DFT results

Calculations on Ca4ZnAl [P4/mmm] with r2SCAN yield a density of states N(E) averaged over approximately EF ± 0.4 eV of 0.662 states/eV per atom.

With PBEsol, we obtain for a selenium-for-tellurium substitution (next to 4 Cd) in BeCd₄Te₅ [I4̄, No. 82] (1 out of 20) a theoretical maximum bandgap in the neighbourhood of the Fermi energy of 1.048 eV and a theoretical gap between the highest occupied and lowest unoccupied levels of 1.048 eV.

With r²SCAN+SOC, we obtain for C₃La₂MoW [Cm, No. 8] a density of states N(E) averaged over approximately EF ± 0.4 eV of 0.453 states/eV per atom.

With r²SCAN+rVV10, we obtain for C₃Ta₂TiV [R3m, No. 160] (remark: doubtful: the average over energy may be far from the value at the Fermi level itself, and can even change the other way) a density of states N(E) averaged over approximately EF ± 0.4 eV of 0.522 states/eV per atom.